DFT results

As_Te in MnPd2Te4 in I4_1/amd (on 1 of 16 sublattice sites) was studied in DFT-PBEsol, where its a equals 7.793 Å, its unit cell dimension c equals 10.99 Å, its mean distance between the dopant and its 4 nearest neighbours equals 2.499 Å and its relative change in mean atomic volume equals -1.768 %.

Within DFT-PBEsol, Co_Pt (site 3 of 5) in Pd3Pt12Ru in P4/mmm (on 1 of 24 sublattice sites) is found to have an a of 3.883 Å, a unit cell dimension c of 15.60 Å, a mean distance between the dopant and its 12 nearest neighbours of 2.731 Å and a relative change in mean atomic volume of -0.717 %.